{"compound": "Heusler Co2TiAl", "space_group": "Fm-3m", "method": "r2SCAN", "mass per unit volume [g/cm^3]": 6.49, "signed distance to the hull of all other phases (positive above) [meV/atom]": -86, "cohesive energy [eV/atom]": 5.04, "total density of states (TDOS) at E_F [per eV per atom]": 0.25}
{"compound": "CaGdCrO4", "space_group": "Aem2", "method": "r2SCAN", "mass per unit volume [g/cm^3]": 6.12, "signed distance to the hull of all other phases (positive above) [meV/atom]": 34, "cohesive energy [eV/atom]": 6.13}
{"compound": "Ba2NiGe3", "space_group": "Fmmm", "method": "r2SCAN", "cell volume per atom [Å³ per atom]": 26.3}
{"compound": "Mg3Zr2F14", "space_group": "C2/m", "method": "r2SCAN", "ΔH_f [eV/atom]": -3.87}
{"compound": "NaSr2AuO4", "space_group": "P4/mmm", "method": "HSE06", "calculated direct gap E_g^dir [eV]": 3.14}
{"compound": "LaAgAs", "space_group": "P4/nmm", "method": "r2SCAN", "mass per unit volume [g/cm^3]": 7.05, "signed distance to the hull of all other phases (positive above) [meV/atom]": 108, "cohesive energy [eV/atom]": 4.34, "total density of states (TDOS) at E_F [per eV per atom]": 0.42}
{"compound": "Ca5MgB2N6", "space_group": "Pmm2", "method": "r2SCAN", "ΔH_f [eV/atom]": -1.18}
{"compound": "LaScO3", "space_group": "R-3c", "method": "r2SCAN", "ΔH_f [eV/atom]": -3.81}